Calculated properties

- tetragonal bismuth oxysulfide (101) (I4/mmm), 3.6 Å thick: r2SCAN+D3(BJ) VBM depth below vacuum 5.3 eV
- rhombohedral indium monotelluride (R3m), freestanding sheet, thickness of 2 layers: SCAN (remark: doubtful) VBM depth below vacuum 5.2 eV